Simulation summary

formula & symmetry & system & lab value & method & result \\
\hline
α-MoB2 & P6/mmm & at 15 GPa & - & DFT (PBE) & lowest zone-center optical phonon frequency (negative if imaginary) 316.9 cm⁻¹ \\
ordered Ge₀.₅Si₀.₅C & P4̄m2 & +1% uniaxial strain along [001] & - & revPBE+D3(BJ) & hole effective mass (harmonic mean over directions) 0.425 m_0 \\
Ni₃AgIn₂ & P6̄m2 & - & - & DFT (PBEsol) & ΔH_f 0.0 eV per atom \\
Pt & - & - & resistivity = 10.6 μΩ cm (bulk) & DFT (PBEsol) & electrical resistivity at 300 K 8 uOhm cm \\
ordered AlAs₀.₅P₀.₅ & P4̄m2 & 2 + 2 superlattice & - & PW91 & calculated electronic band gap 1.5 eV \\
AuPd₂AgSn₂ & P3̄m1 & - & - & PET-MAD-S 1.6 (machine-learned potential) & V/N 18 Å3/atom \\
CsK2Bi & Fm-3m & - & - & MS2 & V/N 43 Å3/atom \\
BeZnSeTe & R3m & +2% uniaxial strain along [0001] & - & HSE06@PBE & calculated electronic band gap 2.3 eV \\